Simulation summary

1. low-cristobalite SiO2(101) (single-silanol coverage: 4.9 nm⁻²), band of the Si-O stretch of OH bonded to Hf and Si (one mode per cell) at the reacting site before the step O-Hf(NEtMe)(OH)2* + H2O → O-Hf(OH)3* + HNEtMe (earlier: Hf(NEtMe)4 binds at O-H and loses NEtMe as HNEtMe, then H2O replaces the grafted group's NEtMe with OH, releasing HNEtMe (twice)), simulation cell of 1.6 nm²: rev-vdW-DF2 d_avg of the bonds involved in the stretching mode 1.675 Å
2. amorphous InGaZnO4 with a surface OH density of 6.9 nm⁻², band of the O-H stretch of weakly hydrogen-bonded OH bonded to Ga (one mode per cell) at the reacting site before the step O-GaMe2* + H2O → O-GaMe(OH)* + CH4 (earlier: GaMe3 binds at O-H and loses Me as CH4), simulation cell of 1.2 nm²: r²SCAN+rVV10 (remark: one small patch, and a learned potential made the glass) d_avg of the bonds involved in the stretching mode 0.969 Å, longitudinal interatomic force constant (Cartesian IFC) of the bond 47.3 eV/Å², hydrogen-bonding distance r(H···O) 2.31 Å
3. β-Si3N4(0001) with NH2 and NH coverages of 6.0 and 6.0 nm⁻², band of the symmetric N-H stretch of hydrogen-bonded NH2 bonded to Si (one mode per cell) at the reacting site after the step Ru(dmbd)(CO)3 → Ru(dmbd)(CO)2* + CO (dmbd = 2,3-dimethylbutadiene), simulation cell of 1.5 nm²: rev-vdW-DF2 (remark: the product may have lower forms) d_avg of the bonds involved in the stretching mode 1.018 Å